First-principles data

With WC, we obtain for a nanosheet of Hf2ZrS5Se an ionization energy of 6.16 eV.
With HSE06 hybrid DFT, we obtain for a sheet of SnGeSe2 (+3.2% uniaxial strain in its plane, at right angles to a shortest lattice vector, other dimensions held) (remark: doubtful) an ionization energy of 4.52 eV.
With GGA-PBEsol, we obtain for a nanosheet of MnTiCl6 (in-plane strain: +1.2%, biaxial) an ionization energy of 6.23 eV.
Calculations on a nanosheet of GeBiSbS4 with GGA-PBE (remark: doubtful) yield an ionization energy of 5.89 eV.
With HSE06 hybrid DFT, we obtain for a nanosheet of Sn3SSe3Te2 (remark: doubtful) an ionization energy of 5.97 eV.
With GGA-PBEsol, we obtain for a sheet of Sc2Te3 an ionization energy of 5.20 eV.
Calculations on a nanosheet of ordered W0.5Mo0.5Se2 with DFT-LDA yield an ionization energy of 5.46 eV.
With r2SCAN meta-GGA, we obtain for a nanosheet of GaTe (gallium monotelluride) (in-plane strain: +2.4%, biaxial) an ionization energy of 5.46 eV.
Calculations on a nanosheet of MnBi2S4 (in-plane strain: +1%, biaxial) with GGA-PBEsol yield an ionization energy of 5.56 eV.
With PBE+D3(BJ), we obtain for a sheet of CaZnCl4 an ionization energy of 7.97 eV.
With r²SCAN+rVV10, we obtain for a nanosheet of GeSe (germanium(II) selenide) an ionization energy of 4.34 eV.
With DFT-LDA, we obtain for a nanosheet of BiSb3Te6 an ionization energy of 4.52 eV.
With vdW-DF, we obtain for a sheet of ZnCdCl4 an ionization energy of 7.98 eV.
Calculations on a nanosheet of ScAsSe2Te (same cell size and shape as ScSbSe2Te) with GGA-PBEsol (remark: doubtful) yield an ionization energy of 4.98 eV.
Calculations on a nanosheet of ordered MoS1.5Se0.5 with PBE0@PBE (remark: doubtful) yield an ionization energy of 6.46 eV.
Calculations on a nanosheet of AuCl (aurous chloride) with GGA-PBE yield an ionization energy of 5.82 eV.